Simulation summary

Compound; System; Functional; Remark; Result
interstitial B at the coincidence interface of Si-terminated NiSi2(111) with Ti-terminated TiN(111); energetically preferred site, 0.88 nm² of interface per solute atom, 7:12 surface cells matched at 10.9°, mismatch strain of -2.8% and -2.8% taken up by TiN; r2SCAN; an idealized interface, with no sites tried inside the TiN; "r_min(B–Si) measured from the solute 2.06 Å; r_min(B–Ni) measured from the solute 2.15 Å; r_min(B–Ti) measured from the solute 2.33 Å; Bader charge of solute B -1.28 e; V_Vor(B solute) 10.8 Å^3"
substitutional B on the Si site at the CoSi2(111)/3C-SiC(111) coincidence interface (both sides Si-terminated); energetically preferred site, 1.10 nm² of interface per solute atom, 9:13 surface cells matched at 13.9°, mismatch strain of 1.5% and 1.5% taken up by SiC; r2SCAN; an idealized interface, with no sites tried inside the SiC; "r_min(B–Si) measured from the solute 2.03 Å; r_min(B–Co) measured from the solute 2.27 Å; Bader charge of solute B -1.01 e; V_Vor(B solute) 11.3 Å^3"
interstitial B at the coincidence interface of C54 TiSi2(001) with bcc Ta(110); most stable site, one solute atom per 1.18 nm², matched at 6:15 surface cells, rotated by 10.7°, Ta strained by 1.6% and 0.2%, with a the shortest axis and c the longest; r2SCAN; an idealized interface, with no sites tried inside the Ta; "r_min(B–Si) measured from the solute 1.97 Å; r_min(B–Ta) measured from the solute 2.21 Å; r_min(B–Ti) measured from the solute 2.41 Å; Bader charge of solute B -2.22 e; V_Vor(B solute) 10.2 Å^3"
B substitution for Si at the (114)[1-10] symmetric tilt GB in C11b-type MoSi2; preferred segregation site, areal solute density 1/0.81 nm⁻²; r2SCAN; -; "r_min(B–Si) measured from the solute 2.02 Å; r_min(B–Mo) measured from the solute 2.39 Å; Bader charge of solute B -1.60 e; V_Vor(B solute) 11.5 Å^3"